Computed values

SevenNet-0 (machine-learned potential) run on MoSiC2 (P-4m2, tetragonal), at 7.5 gigapascals finished: lowest optical phonon at the zone centre (negative if imaginary) = 156.5 cm⁻¹